{"formula": "methyl-terminated amorphous SiO2 with residual OH (2.8 Si-CH3 and 1.4 OH per nm²), a model of SiOCH", "case": "bis(ethylcyclopentadienyl)ruthenium adsorbed on a full inhibitor layer of HCOOH (bound by HCOOH + OH* → CHO2* + H2O; 1.4 per nm²), 1.45 nm² cell", "xc": "transition-state theory on optB88-vdW//r²SCAN+rVV10", "remark": "not checked against measurements; one patch of a glass that a learned potential made; the slab may have a lower form; with estimated vibrations", "Arrhenius activation energy Ea,des for desorption of the intact molecule, T = 250 °C [eV]": 0.80, "log10 of the molecular desorption rate constant in s⁻¹ at 150 °C": 8.7, "log10 of the molecular desorption rate constant in s⁻¹ at 250 °C": 10.6, "log10 of the molecular desorption rate constant in s⁻¹ at 350 °C": 11.8}
{"formula": "W(110) (clean surface)", "case": "MoO2Cl2 adsorbed on a full inhibitor layer of butylphosphonic acid (bound by BuPO3H2 → PC4H10O3* + ½ H2; 5.4 per nm²), less one molecule per cell,, 1.48 nm² cell", "xc": "transition-state theory on optB88-vdW//r²SCAN+rVV10", "remark": "not checked against measurements; it binds more strongly between the inhibitors; the adsorbed precursor is ionized, so this holds only at about one per cell; the reference layer relaxed to a lower form; with estimated vibrations", "Arrhenius activation energy Ea,des for desorption of the intact molecule, T = 400 °C [eV]": 1.31, "log10 of the molecular desorption rate constant in s⁻¹ at 250 °C": 3.8, "log10 of the molecular desorption rate constant in s⁻¹ at 400 °C": 6.6, "log10 of the molecular desorption rate constant in s⁻¹ at 550 °C": 8.4}
{"formula": "Ru(0001) (clean surface)", "case": "butylphosphonic acid adsorbed, 1.01 nm² cell", "xc": "transition-state theory on r²SCAN+rVV10", "Arrhenius activation energy Ea,des for desorption of the intact molecule, T = 250 °C [eV]": 1.76, "log₁₀ of the Arrhenius prefactor for desorption of the intact molecule, in s⁻¹, at 250 °C": 18.9, "log10 of the molecular desorption rate constant in s⁻¹ at 150 °C": -2.1, "log10 of the molecular desorption rate constant in s⁻¹ at 250 °C": 2.0, "log10 of the molecular desorption rate constant in s⁻¹ at 350 °C": 4.7, "log10 of the molecular desorption rate constant in s⁻¹ at 450 °C": 6.6}
{"formula": "amorphous Al2O3 with 7.2 OH per nm²", "case": "WOCl4 adsorbed, 1.11 nm² cell", "xc": "transition-state theory on HSE06-D3(BJ)//r²SCAN+rVV10", "remark": "not checked against measurements; includes a surface proton's move; one patch of a glass that a learned potential made; the slab has a lower form", "Arrhenius activation energy Ea,des for desorption of the intact molecule, T = 250 °C [eV]": 1.81, "log10 of the molecular desorption rate constant in s⁻¹ at 150 °C": -3.5, "log10 of the molecular desorption rate constant in s⁻¹ at 250 °C": 0.6, "log10 of the molecular desorption rate constant in s⁻¹ at 350 °C": 3.4, "log10 of the molecular desorption rate constant in s⁻¹ at 450 °C": 5.4}
{"formula": "amorphous Si3N4 surface with 4.3 NH2 nm⁻² and 4.3 NH nm⁻²", "case": "bis(ethylcyclopentadienyl)ruthenium adsorbed on a full inhibitor layer of butylamine (bound by BuNH2 → C4H11N*; 1.7 per nm²), less one molecule per cell,, 1.16 nm² cell", "xc": "transition-state theory on ωB97M-V//r²SCAN+rVV10", "remark": "not checked against measurements; one patch of a glass that a learned potential made; the slab has a lower form; with estimated vibrations", "Arrhenius activation energy Ea,des for desorption of the intact molecule, T = 250 °C [eV]": 1.08, "log10 of the molecular desorption rate constant in s⁻¹ at 150 °C": 5.4, "log10 of the molecular desorption rate constant in s⁻¹ at 250 °C": 7.9, "log10 of the molecular desorption rate constant in s⁻¹ at 350 °C": 9.5}
{"formula": "HfO2(-111) (monoclinic, chlorinated, terminal Cl 2.3/nm², bridging Cl 6.9/nm²)", "case": "bis(cyclopentadienyl)ruthenium adsorbed, 1.31 nm² cell", "xc": "transition-state theory on optB88-vdW//r²SCAN+rVV10", "remark": "not checked against measurements; includes the strain of a crowded layer", "Arrhenius activation energy Ea,des for desorption of the intact molecule, T = 250 °C [eV]": 0.49, "log10 of the molecular desorption rate constant in s⁻¹ at 150 °C": 10.2, "log10 of the molecular desorption rate constant in s⁻¹ at 250 °C": 11.3, "log10 of the molecular desorption rate constant in s⁻¹ at 350 °C": 12.1, "log10 of the molecular desorption rate constant in s⁻¹ at 450 °C": 12.6}